First-principles data

Within transition-state theory on rev-vdW-DF2//r2SCAN+rVV10, the reaction FC6H4NH2 → C6H5FN* + H* (by N-H scission) on amorphous Al₂O₃ with 7.2 OH per 100 Å² of surface (1.11 nm² cell, gas at 10 Pa) (remark: this method missed its lab check on sticking probabilities; one patch of a glass that a learned potential made; the slab has a lower form; with estimated vibrations) is found to have a log10[k(250 °C)/s⁻¹] for the adsorbed precursor state reacting of 2.8.

Within transition-state theory on r2SCAN+rVV10, the reaction O-H* + Hf(NMe2)4 → O-Hf(NMe2)3* + HNMe2 (Hf(NMe2)4 = tetrakis(dimethylamido)hafnium) at a full inhibitor layer of aniline (bound by aniline + OH* → C6H6N* + H2O; 4.2 per nm²) on Cu₂O(100) with 5.6×10¹⁴ cm⁻² bridging OH (copper native oxide model) (1.43 nm² cell, gas at 10 Pa) (remark: not checked against measurements; from a constrained structure, not a true saddle; the final products' energy is unknown; with estimated vibrations) is found to have a log10(r_net / s⁻¹) per site at 150 °C, competing reactions neglected of -49.2, a log10(r_net / s⁻¹) per site at 250 °C, competing reactions neglected of -40.8 and a log10(r_net / s⁻¹) per site at 350 °C, competing reactions neglected of -35.1.